DFT results

Task: estimate the HSE result for tetragonal NiIrSbO₆ (P4₂nm, tetragonal).
Answer: sizes of the largest moments within atomic spheres (Ni) 1.69 μB, sizes of the largest moments within atomic spheres (Ir) 0.86 μB and sizes of the largest moments within atomic spheres (O) 0.14 μB

Task: estimate the r²SCAN result for orthorhombic BBO (BaB₂O₄) (Pbcn, orthorhombic).
Answer: electron density of states mass 0.55 m_e, effective density of conduction states at 300 K 1e+19 per cm³, distance to the next conduction band 0.57 eV, hole mass 3.9 m_e, hole density of states mass 8.3 m_e and effective density of valence states at 300 K 6e+20 per cm³